{"formula": "defect complex of Hf_In and H near the interface of amorphous Al2O3 on amorphous In3GaZn2O8", "case": "2.4 Å deep in a-In3GaZn2O8, measured from interface 1", "xc": "HSE", "remark": "one site in one model; shallow levels aren't counted", "stable charge state across the a-In3GaZn2O8 band gap [e]": 2}